Q: What does r2SCAN+D4 give for Au2In2Sb in P-3m1 (-4.5% uniaxial strain along [11-20], other dimensions held)?
A: The average DOS within approximately ±0.2 eV of the Fermi level is 0.349 states/eV per atom.

Q: What does r²SCAN give for Sr2YScNi4Zn2 in C222 (on the lattice of Sr2YScPt4Zn2)?
A: The average DOS within approximately ±0.2 eV of the Fermi level is 0.624 states/eV per atom.